Computed values

According to RPBE ΔSCF on r2SCAN+rVV10 geometries, a Si atom (bonded to 4 O, and to Co of the surface) of intact adsorbed Si(OEt)4 on bare CoSi2(111), ending in a Si-Co-Si trilayer (coverage 0.91 per nm²) (remark: its lab check passed, but had no case like this) has a core-level Si 2p3/2 binding energy (from the Fermi level, calibrated to one measured line) of 102.24 eV and a core-level Si 2p3/2 binding-energy shift (relative to the substrate's own line) of 2.74 eV.

According to LAK on r2SCAN geometries, a Ga atom (bonded to 4 O at 1.83 to 1.92 Å) in non-crystalline In–Ga–Zn oxide with [In]:[Ga]:[Zn] = 1:4:1 (defect-free, quenched sample 2) (remark: such values missed their lab check; a learned potential made the glass; the sign means little, as η is near 1) has a quadrupole coupling C_Q of ⁷¹Ga of -20.4 MHz.

According to DFT (r2SCAN), an O atom (neighbours Ga at 1.89 Å (which has 4 O), Zn at 1.96 Å (4 O), Zn at 2.02 Å (4 O), Ga at 2.09 Å (3 O); 3.23 Å from the defect) at an O vacancy holding one H (charge -1; as H on metal; the missing O was bonded to 2 Ga and 1 Zn; nearest metals Ga at 1.6 Å, Zn at 1.7 Å, Ga at 2.1 Å, Ga at 3.1 Å and Zn at 3.5 Å) in amorphous InGaZnO$_{4}$ cooled from the melt at 3 K/ps (remark: such values missed their lab check; a learned potential made the glass; it may ionize in a larger cell; metals trap two of the electrons, and in HSE06 such forms are almost never as stable as charge +1; the sign means little, as η is near 1) has a quadrupole coupling C_Q of ¹⁷O of 2.80 MHz and a field-gradient asymmetry η of 0.98.

According to HSE06 on r2SCAN geometries, a Ga atom (bonded to 5 O; to 4 O without the defect; 3.80 Å from the defect) at an O vacancy (charge 0; the missing O was bonded to 2 Ga and 1 Zn; nearest metals Ga at 1.5 Å, Ga at 1.8 Å, Ga at 3.2 Å, Zn at 3.3 Å and Zn at 3.4 Å) in non-crystalline In–Ga–Zn oxide with [In]:[Ga]:[Zn] = 1:1:2 (remark: such values missed their lab check; a learned potential made the glass; includes a lasting rearrangement of the glass) has a quadrupole coupling C_Q of ⁷¹Ga of 13.2 MHz.

According to DFT-PBEsol, w-Al$_{0.67}$Sc$_{0.33}$N:Ga with Ga at 8.33% of cation sites ((0001) film at +1% biaxial strain, one quasi-random Al28Sc16Ga4N48 cell, uniform polarization reversal through the layered hexagonal structure) (remark: the same calculation in r2SCAN+rVV10 missed its lab check; real films switch at far lower fields) has an intrinsic coercive field from the path's steepest slope (forward) of 15.6 MV/cm and an intrinsic coercive field from the path's steepest slope (backward) of 15.7 MV/cm.

According to r2SCAN+rVV10, the reaction CF3C2H4SH → C3H4F3S* + H* (by C-H scission, with the H going to the surface's N) on bare TiN(100) (1.16 nm² cell) has a H-N distance at the transition state (a bond that the reaction forms) of 1.23 Å, a C-H distance at the transition state (a bond that the reaction breaks) of 1.54 Å and a lower bound on the transition state's imaginary frequency of 1001 cm-1.

At the transition-state theory on optB88-vdW//r2SCAN+rVV10 level, the reaction MoF6 → MoF5* + F* at a full inhibitor layer of bis(dimethylamino)dimethylsilane (bound by SiMe2(NMe2)2 + H* → SiC4H12N* + C2H7N; 1.8 per nm²) on amorphous Al2O3 with 7.2 OH per nm² (1.11 nm² cell, gas at 10 Pa) (remark: not checked against measurements; from a constrained structure, not a true saddle; one patch of a glass that a learned potential made; other bonds change too; the slab has a lower form; the top may be a constrained point on the way into the layer; with estimated vibrations) shows a log10 of the reaction probability per collision (400 °C) of -1.7.

According to r2SCAN+rVV10, a shorted capacitor of monoclinic (P21/c) Hf0.5Zr0.5O2 (001) between Si-ended CoSi2(001) electrodes (8 cation planes thick, ordered alloy, clamped to the polar phase's lattice, twofold axis a along the polar phase's long axis, fluorite-type CoSi2 strained to fit the film, abrupt single-domain model) (remark: not checked against measurements; the electrode is strained by up to 5.1%) has an out-of-plane electric field in the film (magnitude) of 0.0 MV/cm.

According to ωB97M-V//PBE0-D3(BJ), the gas-phase reaction Ru3(CO)12 → Ru3(CO)11 + CO (remark: this method missed its lab check) has a reaction enthalpy at 298 K of 186.4 kJ/mol.

According to ωB97M(2)//PBE0-D3(BJ), the gas-phase reaction ZnH(vinyl) → ZnH + vinyl (remark: not checked against measurements) has a bond dissociation enthalpy at 298 K of 345.6 kJ/mol.

At the harmonic transition-state theory on r2SCAN+rVV10//rev-vdW-DF2 level, the reaction Al(N(CH3)2)(CH3)2* → Al(N(CH3)2)(CH3)* + CH3* on Al-terminated γ-TiAl(110) (remark: the same calculation in rev-vdW-DF2 missed its lab check on barriers; no saddle was found on the path; the slab's lower magnetic state isn't used) shows a log10 of the backward rate constant in s⁻¹ (300 °C, per site at unit coverages) of 11.3 and a log10 of the reaction probability per collision from the gas (300 °C) of 0.0.

According to HSE06 (relaxed in HSE06) + transition-state theory with r2SCAN prefactors, O-vacancy defect in a-In-Ga-Zn-O of metal composition In:Ga:Zn = 2:1:2 (atomic) (mean over samples) (remark: a learned potential made the glass; not checked against measurements) has an activation energy of the defect's diffusivity (charge +2, 100 to 400 °C) of 1.39 eV.

According to DD-PBE0 on HSE06 geometries, the vacancy (V$_{\mathrm{Ge}}$) in Ge (at the measured lattice, charge -1, spin 1/2, about Cs symmetry, nucleus: Ge with 3 Ge at 2.51 to 2.53 Å, 3.35 Å from the atom with the most spin) (remark: probably depends on the cell's size; sensitive to the k-mesh) has a net spin on the atom (in its Voronoi cell) of 0.010 electrons.

According to DD-r2SCAN, copper at an interstitial site (Cu$_{\mathrm{i}}$) in α-quartz SiO$_{2}$ (P3$_{2}$21) (in its lowest form at each charge) (remark: not checked against measurements) has a transition level above valence band (+2/+1) of 3.51 eV, a pressure coefficient of the transition level's height above the valence band (+2/+1) of 52 meV/GPa and a pressure coefficient of the transition level's depth below the conduction band (+2/+1) of 77 meV/GPa.

At the transition-state theory on r2SCAN+rVV10 level, a single Ta adatom at a close-packed step of Mo(110) (remark: this method missed its lab check on barriers; the slab's magnetism may be an artefact; the prefactor is assumed, and may be tenfold off) shows a rate per path of descending the step by exchange (25 °C) of 3.8 s⁻¹, a rate per path of descending the step by exchange (100 °C) of 790 s⁻¹, a rate per path of descending the step by exchange (250 °C) of 350000 s⁻¹ and a rate per path of descending the step by exchange (400 °C) of 1e+07 s⁻¹.

According to harmonic transition-state theory on r2SCAN+rVV10//rev-vdW-DF2, the reaction AlF2I* → AlFI* + F* on Al/Rh-terminated RhAl(110) (remark: the same calculation in rev-vdW-DF2 missed its lab check on barriers; a pose with a barely broken bond is lower) has a log10 of the forward rate constant in s⁻¹ (200 °C) of 6.2, a log10 of the forward rate constant in s⁻¹ (300 °C) of 7.5, a log10 of the forward rate constant in s⁻¹ (400 °C) of 8.3 and a log10 of the backward rate constant in s⁻¹ (300 °C, per site at unit coverages) of 9.3.

According to HSE06 on r2SCAN geometries, an O atom (bonded to 3 In and 1 Zn; 3.19 Å from the defect) at interstitial H (charge +1; as a hydroxyl; nearest metals Ga at 2.5 Å, In at 2.5 Å, In at 2.6 Å, Ga at 2.7 Å and In at 2.8 Å) in non-crystalline In–Ga–Zn oxide with [In]:[Ga]:[Zn] = 4:2:3 (remark: such values missed their lab check; a learned potential made the glass) has a quadrupole coupling C_Q of ¹⁷O of 2.90 MHz.

At the DFT-PBEsol level, perovskite BaTiO3 with 2 Zr for Ti in 8 formula units (one quasi-random cell, stress-free, space group Cm, pseudocubic axes a ≤ b ≤ c) (remark: not checked against measurements; the cell is polar, so this may be a frozen ferroelectric's response; includes local shifts around the defects) shows an ionic polarization from formal charges of 22.1 μC/cm².

At the rev-vdW-DF2 level, AlCl2I adsorbed on the Al/Ir-terminated IrAl(110) surface shows a zero-point energy change on adsorption of 0.01 eV, a net Bader charge on the adsorbate of 0.27 e, a work function change on adsorption (one adsorbate per 1.02 nm²) of 0.29 eV and a highest harmonic wavenumber of the adsorbate of 533 cm-1.

According to r2SCAN+rVV10, a Si dangling bond (backed by two Si and one Ge, a centre of the Pb family) near the interface of SiO$_{2}$/Si$_{0.75}$Ge$_{0.25}$(001) strained to Si (0.9 Å into the Si0.75Ge0.25 from interface 1, total charge 0, reaction: Si-H + H′2 → Si-H′ + HH′) (remark: one path at one site in one model; the same calculation in HSE06 missed its lab check) has a forward barrier of 2.49 eV, a reverse barrier of 2.40 eV and a reaction energy (final less initial state) of 0.09 eV.

According to r2SCAN+rVV10, the etch step HBr(g) → Br (on 3 Ta) + H (on 3 Ta) (HBr breaking its H-Br bond) on bare θ-TaN(0001), ending in Ta (0.89 nm² cell) (remark: not checked against measurements; no saddle was found; the surface is metastable, as it has a lower form) has an activation barrier (from the start of the path) of 0.00 eV.

According to transition-state theory on rev-vdW-DF2//r2SCAN+rVV10, methoxytrimethylsilane adsorbed on Cu(111) (clean surface) (0.88 nm² cell, gas at 10 Pa) (remark: this method missed its lab check on desorption) has a log10 of the equilibrium fractional coverage by the intact molecule, ignoring reactions (250 °C) of -9.2.

At the r2SCAN+rVV10 level, the band of the symmetric Si-H stretch of SiH3 bonded to Si (2 modes per cell) at the reacting site after the step Si2H6(g) → SiH3* + SiH3* (at the two atoms of one dimer (bare Si and bare Si)) on otherwise H-covered Si(001)-2×1 (2.4 nm² cell) (remark: the product may have lower forms) shows a harmonic wavenumber (intensity-weighted mean) of 2197 cm-1, an anharmonic wavenumber (Morse estimate) of 2119 cm-1 and a harmonic wavenumber with D in place of H of 1563 cm-1.

According to rev-vdW-DF2, adsorbed CHCHCCHC on Co(0001) has a net Bader charge on the adsorbate of -1.28 e, a work function change on adsorption (one adsorbate per 0.85 nm²) of -0.55 eV and a highest harmonic wavenumber of the adsorbate of 2984 cm-1.